Q: What does RPBE//rev-vdW-DF2 give for HCOOH adsorbed on Rh(111) precovered with 3.0 CH2CHCH2 per nm² (1.01 nm² cell) (remark: the same calculation in rev-vdW-DF2 missed its lab check on clean surfaces)?
A: The adsorption energy, with more negative values meaning stronger binding is 0.47 eV.